{"formula": "ZrSe2I2", "case": "Hf substituting for Zr in a sheet, 25% Hf", "xc": "DFT (LDA)", "ionization energy [eV]": 5.98}
{"formula": "Sr2N2Cl", "sg": "C2/c", "case": "neutral Cl antisite on the N site, 30-atom cell", "xc": "SG4", "N(E) within ~0.4 eV of E_F [states/eV per atom]": 0.314}
{"formula": "SnHgS2", "sg": "P-3m1", "xc": "DFT-PBEsol", "lowest q = 0 optical phonon frequency ν_opt (minus sign if imaginary) [cm^-1]": 13.88}
{"formula": "Hf4VC5", "case": "(001) thin film, about 11 Å thick ({100} on the underlying cubic axes)", "xc": "DFT-r2SCAN", "electron work function [eV]": 3.90}
{"formula": "InAl3N2As2", "sg": "P3m1", "case": "(11-20) facet, 3.6 Å film", "xc": "DFT-r2SCAN", "CBM depth below vacuum [eV]": 3.42}
{"formula": "Mg2AuGaSe4", "sg": "I-42m", "case": "neutral Ga vacancy defect, 32-atom cell", "xc": "DFT-r2SCAN", "remark": "doubtful", "total magnetic moment per cell [μB]": 1.089}
{"formula": "La2Pd2SiAs", "sg": "P-6m2", "case": "(11-20) surface, 6.4 Å film", "xc": "optPBE-vdW", "electron work function [eV]": 3.68}
{"formula": "Fe2PtAu", "sg": "P4/mmm", "xc": "PBEsol+SOC", "N(E) within ~0.2 eV of E_F [states/eV per atom]": 0.729, "largest atomic spin magnetic moment [μB]": 2.833, "magnitude of the largest atomic orbital magnetic moment [μB]": 0.062}
{"formula": "MgLaIrSi2", "sg": "I-4m2", "case": "(1 0 0) facet, 8.2 Å film", "xc": "N12", "surface energy per unit area [J/m2]": 1.66}
{"formula": "Ag3In", "sg": "C2/m", "case": "neutral Ag vacancy defect (site 1 of 3), 32-atom cell", "xc": "HISS", "N(E) within ~0.4 eV of E_F [states/eV per atom]": 0.273}
{"formula": "NbSnPt2S8", "sg": "C2/m", "xc": "HSE12s", "remark": "doubtful: the average over energy may be far from the value at the Fermi level itself, and can even change the other way", "N(E) within ~0.4 eV of E_F [states/eV per atom]": 0.166}
{"formula": "BaSrGe3", "sg": "C2/c", "case": "Al substituting for Ge (site 2 of 3), 1 in 18", "xc": "PET-OMat-S (machine-learned potential)", "energy of substitution [eV]": 0.06}
{"formula": "MgLa2Co2", "sg": "Immm", "case": "(010) surface, 11.4 Å film", "xc": "DFT (LDA)", "N(E) within ~0.2 eV of E_F [states/eV per atom]": 0.941}
{"formula": "Ca3ZnO4", "sg": "Cmmm", "case": "neutral Zn vacancy defect, 32-atom cell", "xc": "DFT-r2SCAN", "remark": "doubtful: the moment doesn't fit the electron count, so bands are partly filled on this k-mesh", "total magnetic moment per cell [μB]": 1.873, "largest atomic spin magnetic moment [μB]": 0.288}
{"formula": "Ru5Rh", "sg": "Cm", "case": "(010) surface, 5.4 Å film", "xc": "DFT-PBEsol", "electron work function [eV]": 4.63}
{"formula": "AgSbTe2", "sg": "I41/amd", "case": "Pb substituting for Sb, 1 in 8", "xc": "DFT-HSE06", "theoretical occupied-unoccupied gap [eV]": 0.000}
{"formula": "NbRu2Al", "sg": "Fm-3m", "case": "Cr substituting for Al, 1 in 8", "xc": "DFT (LDA)", "N(E) within ~0.4 eV of E_F [states/eV per atom]": 0.283, "degree of spin polarisation around E_F [%]": 34.01, "total magnetic moment per cell [μB]": 2.288, "largest atomic spin magnetic moment [μB]": 2.142}
{"formula": "Ti4N3", "sg": "I4/mmm", "xc": "AM05", "ΔE_f [eV/atom]": -1.85}
{"formula": "TiVN", "sg": "P2_1/c", "xc": "MS-B86bl", "N(E) within ~0.4 eV of E_F [states/eV per atom]": 0.550}
{"formula": "InSbSe3", "sg": "P3m1", "case": "sheet, 3 layers", "xc": "r2SCAN+D3(BJ)-ATM", "remark": "doubtful", "CBM depth below vacuum [eV]": 4.34}
{"formula": "Nb2Ru6B", "sg": "Fm-3m", "case": "Ta substituting for Nb, 1 in 8", "xc": "DFT-PBEsol", "N(E) within ~0.4 eV of E_F [states/eV per atom]": 0.716}
{"formula": "HfZrNb2N4", "sg": "C2/m", "case": "F substituting for N (next to 2 Hf, 3 Nb and 1 Zr), 6.25% F", "xc": "DFT-HSE06", "N(E) within ~0.4 eV of E_F [states/eV per atom]": 0.191}
{"formula": "CaMo2Ge2C", "sg": "P4/mmm", "case": "S substituting for C, 1 in 4", "xc": "DFT-r2SCAN", "N(E) within ~0.4 eV of E_F [states/eV per atom]": 0.458}
{"formula": "Pb2SnS3", "sg": "Pmmn", "case": "(0 1 0) facet, 12.4 Å film", "xc": "DFT-HSE06", "theoretical bandgap energy [eV]": 1.19}